With HSE06, we obtain for Ir3 Rh1 Si2 in Pmc2$_{1}$, no. 26 a calculated band-gap energy of 0.00 eV.